When a neutral interstitial H atom in Ba3Ga2 intermetallic in P4/mbm, No. 127 (40-atom cell, Ba-rich) is calculated with DFT-PBEsol, the defect formation enthalpy ΔH_f is -0.84 eV.

We ran DFT (LDA) on a neutral O vacancy in AcOBr in P4/nmm (24-atom cell, from the pure elements) (remark: doubtful: it includes the strain energy of another functional's geometry) and found that its defect formation enthalpy ΔH_f is 7.15 eV.

We ran N12 on a neutral interstitial H atom in ordered InP0.25As0.75 in Pm, No. 6 (32-atom cell, from the pure elements) (remark: doubtful: it includes the strain energy of another functional's geometry) and found that its defect formation enthalpy ΔH_f is 1.10 eV.

We ran DFT (LDA) on a neutral Zn-site vacancy in ZrRhZnIn intermetallic in F-43m, No. 216 (32-atom cell, from the pure elements) and found that its defect formation enthalpy ΔH_f is 0.44 eV.

When neutral antisite Ta on the Hf sublattice in hafnium tantalum carbide HfTaC2 in R-3m, No. 166 (28-atom cell, from the pure elements) is calculated with DFT-r2SCAN, the defect formation enthalpy ΔH_f is 1.08 eV.

When a neutral Ge-site vacancy (site 1 of 2) in Ge4 O12 Ti1 Zr1 in C2, No. 5 (36-atom cell, from the pure elements) is calculated with DFT-HSE06 (remark: doubtful: it includes the strain energy of another functional's geometry), the defect formation enthalpy ΔH_f is 10.24 eV.

We ran DFT-PBEsol on a neutral Ni-on-Mn antisite (14-fold site) in Mn4Co5Ni in P4/mmm (40-atom cell, from the pure elements) and found that its defect formation enthalpy ΔH_f is 0.08 eV.

When a neutral N-site vacancy in C4 Hg1 Mn1 N4 S4 in P1, No. 1 (28-atom cell, from the pure elements) is calculated with PET-OMat-S+D3(BJ) (machine-learned potential), the defect formation enthalpy ΔH_f is 2.25 eV.

When a neutral Ga-site vacancy (site 5 of 6) in Ga3 In1 Se3 Te1 in P1, No. 1 (32-atom cell, from the pure elements) is calculated with rVV10 (remark: doubtful), the defect formation enthalpy ΔH_f is 2.07 eV.

When a neutral Pt-site vacancy in ScPt2Ag intermetallic in I4/mmm, No. 139 (32-atom cell, from the pure elements) is calculated with PET-MAD-S 1.6 (machine-learned potential), the defect formation enthalpy ΔH_f is 2.00 eV.

When a neutral interstitial C atom in Ti2TaFe intermetallic in P4/mmm, No. 123 (32-atom cell, from the pure elements) is calculated with DFT-HSE06 (remark: doubtful: it includes the strain energy of another functional's geometry), the defect formation enthalpy ΔH_f is -2.17 eV.

When a neutral La-site vacancy (4-fold site) in lanthanum tin oxide La3SnO2 in I4/mmm, No. 139 (30-atom cell, from the pure elements) is calculated with DFT-r2SCAN, the defect formation enthalpy ΔH_f is 0.07 eV.

When neutral antisite Al on the Nb sublattice (5-fold site) in scandium aluminum niobium oxide ScAlNb2O8 in Cm, No. 8 (36-atom cell, from the pure elements) is calculated with DFT-r2SCAN, the defect formation enthalpy ΔH_f is 4.92 eV.

We ran r²SCAN+rVV10 on a neutral Fe vacancy in LiFePb2O6 in R3 (40-atom cell, from the pure elements) (remark: doubtful: it includes the strain energy of another functional's geometry) and found that its defect formation enthalpy ΔH_f is 4.94 eV.

When a neutral P-site vacancy in cesium silver phosphide Cs3Ag3P2 in R-3m, No. 166 (32-atom cell, from the pure elements) is calculated with DFT-PBEsol, the defect formation enthalpy ΔH_f is 2.43 eV.

We ran mBEEF on neutral interstitial Pd in Ba6Pt2PdAu intermetallic in R3, No. 146 (30-atom cell, from the pure elements) (remark: doubtful: it includes the strain energy of another functional's geometry) and found that its defect formation enthalpy ΔH_f is -0.83 eV.

We ran PET-OMAD-S (machine-learned potential) on a neutral La-site vacancy in CaLaY2Ru intermetallic in P4/mmm, No. 123 (30-atom cell, from the pure elements) and found that its defect formation enthalpy ΔH_f is 1.93 eV.

When a neutral Ba-site vacancy in Ba1 Se2 Te1 in C2/c, No. 15 (32-atom cell, from the pure elements) is calculated with PET-MAD-S 1.6 (machine-learned potential), the defect formation enthalpy ΔH_f is 5.89 eV.

When a neutral Pd vacancy in Sc4PdGa3 in Pmm2 (32-atom cell, from the pure elements) is calculated with DFT-HSE06 (remark: doubtful: it includes the strain energy of another functional's geometry), the defect formation enthalpy ΔH_f is 2.85 eV.

When a neutral Mg-on-Ni antisite in CaMgNiGe2 in I-4m2 (25-atom cell, from the pure elements) is calculated with DFT-PBEsol, the defect formation enthalpy ΔH_f is 0.03 eV.

We ran mBEEF on a neutral Zn-site vacancy (site 1 of 2) in calcium zinc germanide CaZnGe in P-6m2, No. 187 (36-atom cell, from the pure elements) (remark: doubtful: it includes the strain energy of another functional's geometry) and found that its defect formation enthalpy ΔH_f is 1.16 eV.

When a neutral Pt-site vacancy (7-fold site) in SrCa2Pt8Pd intermetallic in C2/m, No. 12 (36-atom cell, from the pure elements) is calculated with DFT-r2SCAN, the defect formation enthalpy ΔH_f is 2.03 eV.

We ran DFT-r2SCAN on a neutral Br-site vacancy (site 3 of 3) in ordered K0.4Li0.6Br in C2/m, No. 12 (30-atom cell, from the pure elements) (remark: doubtful: it includes the strain energy of another functional's geometry) and found that its defect formation enthalpy ΔH_f is 4.71 eV.

When a neutral Ta vacancy in TaFe4Zn in F-43m (24-atom cell, from the pure elements) is calculated with r²SCAN+rVV10, the defect formation enthalpy ΔH_f is 3.74 eV.

We ran SevenNet-l3i5 (machine-learned potential) on a neutral Pb vacancy (site 4 of 4) in Pb8SSe7 in Pmmm (32-atom cell, from the pure elements) and found that its defect formation enthalpy ΔH_f is 1.50 eV.

We ran DFT-PBEsol on a neutral U-site vacancy in alpha-UO3 in P-3m1, No. 164 (36-atom cell, O-rich) and found that its defect formation enthalpy ΔH_f is 8.52 eV.

When neutral interstitial Hf in Hf4 N2 Si1 in Cmcm, No. 63 (42-atom cell, from the pure elements) is calculated with DFT-PBEsol, the defect formation enthalpy ΔH_f is 7.54 eV.

We ran PET-OMat-S (machine-learned potential) on neutral antisite Hf on the Ni sublattice (site 2 of 3) in CaHf2Ni9 intermetallic in R-3m, No. 166 (36-atom cell, from the pure elements) and found that its defect formation enthalpy ΔH_f is -0.53 eV.

When a neutral Hf-site vacancy (next to 12 Al, 1 Hf and 3 W) in Hf3WAl8 intermetallic in Cm, No. 8 (36-atom cell, from the pure elements) is calculated with DFT-HSE06 (remark: doubtful: it includes the strain energy of another functional's geometry), the defect formation enthalpy ΔH_f is 2.41 eV.

When neutral antisite Sc on the Y sublattice (site 2 of 3) in yttrium scandium arsenide Y5Sc3As8 in R-3m, No. 166 (32-atom cell, from the pure elements) is calculated with DFT (LDA) (remark: doubtful: it includes the strain energy of another functional's geometry), the defect formation enthalpy ΔH_f is 0.57 eV.

We ran PET-MAD-S 1.6 (machine-learned potential) on a neutral Pd-site vacancy in PdZn3 intermetallic in C2/m, No. 12 (32-atom cell, Pd-rich) and found that its defect formation enthalpy ΔH_f is 1.69 eV.

When a neutral Al-on-Zn antisite (next to 3 Al and 9 Zn) in Zn4Al3 in P63/m (28-atom cell, Al-rich) is calculated with MS-PBEl (remark: doubtful: it includes the strain energy of another functional's geometry), the defect formation enthalpy ΔH_f is 0.14 eV.